DFT results

| Formula | Symmetry | Case | Functional | Remark | Conduction-band effective mass [m_0] |
|---|---|---|---|---|---|
| MgCdZn2O4 | P3m1 | +1.5% biaxial strain in the (0001) plane, other dimensions held | PBE+D3(BJ) | - | 0.17 |
| ordered PbTi₀.₅Hf₀.₅O₃ | Pmm2, orthorhombic | (001) plane strained biaxially by -2% | optB88-vdW | doubtful | 1.10 |
| GaYN2 | Cm | - | LDA | - | 0.25 |
| ordered LiTa₀.₅Nb₀.₅O₃ | R3, rhombohedral | shear strain of +4.5% between the [1-100] and [11-20] directions | PBEsol | - | 0.91 |